DFT results

Compound, Space group, System, Theory, Remark, Result
Al₃Hf, "I4/mmm, No. 139", D0_22 structure, PBEsol + non-self-consistent spin-orbit coupling on rescaled r2SCAN geometries, not checked against measurements, bulk ballistic conductance per area at 300 K (along [110]) 0.456 ×10¹⁵ S/m²
ScAl, Pm-3m, -, PBEsol on rescaled r2SCAN geometries, not checked against measurements, bulk ballistic conductance per area at 300 K (along [1-21]) 0.377 ×10¹⁵ S/m²